Calculated properties

[SevenNet-0 (machine-learned potential)] Sn2GeSi (R3m): formation enthalpy = 0.10 eV/atom
[LDA] SiGe (P63/mmc): formation enthalpy = 0.35 eV/atom
[LDA] Sn3Si3C2 (P3m1): formation enthalpy = 0.30 eV/atom
[r2SCAN+rVV10] palladium ruthenium germanide Pd5RuGe3 (Amm2) (remark: doubtful: it includes the strain energy of another functional's geometry): formation enthalpy = -0.42 eV/atom